Simulation summary

Formula & System & Functional & Surface formation energy [J/m^2] \\
\hline
wurtzite AlP & (101̄0) facet, 6.7 Å thick film & DFT (PBEsol) & 0.89 \\